DFT results

## Cs3CoCl5 (space group I4/mcm)
r²SCAN+U+rVV10 results
remark: without LO-TO splitting
highest-frequency Γ mode without LO–TO splitting: 318 cm-1

## CdBeS2 (space group Pmc21), at 300 K
DFT-r2SCAN results
phonon thermal conductivity: 11 W/mK
κ<sub>lat</sub> without phonon-isotope scattering: 11 W/mK
phonon thermal conductivity for a grain size of 100 nm: 4.8 W/mK
phononic thermal diffusivity: 6.0 mm²/s
ρc_v: 1.82 MJ/(m³ K)
heat-capacity-weighted relative anharmonic linewidth (% of phonon frequency): 1.2